First-principles data

HfTaC2 in P4/nmm by optB88-vdW → density of states within about 0.2 eV of the Fermi level 0.269 states/eV per atom
Sc₃GeS₂(001) surface in #71, 11.2-Å-thick slab by r²SCAN → density of states within about 0.2 eV of the Fermi level 0.407 states/eV per atom
SrCaNb₂O₆(100) surface in #121, 11.2-Å-thick slab by HSE06 → density of states within about 0.2 eV of the Fermi level 0.296 states/eV per atom
Cu3SbTe4 in I-42m by HSE06 → density of states within about 0.2 eV of the Fermi level 0.116 states/eV per atom
Zr4TiC5 in I4/mmm, (110) surface, 6.9 Å film by r²SCAN → density of states within about 0.2 eV of the Fermi level 0.148 states/eV per atom
BaAg₃Sn(100) surface in #107, 9.9-Å-thick slab by r²SCAN → density of states within about 0.2 eV of the Fermi level 0.573 states/eV per atom
CaZn2Al2, (100) film, about 8 Å thick, with Si for the outermost Al by SOGGA (remark: doubtful) → density of states within about 0.2 eV of the Fermi level 0.360 states/eV per atom
Ti₅TaCo₄(110) surface in #123, 8.3-Å-thick slab by r²SCAN (remark: doubtful) → density of states within about 0.2 eV of the Fermi level 0.663 states/eV per atom, spin polarisation near the Fermi level 16.11 %, largest spin moment on one atom 1.357 μB